Computed values

We ran HSE06@PBE on SnC2O6 (space group C222) and found that its theoretical VBM–CBM gap is 3.7 eV.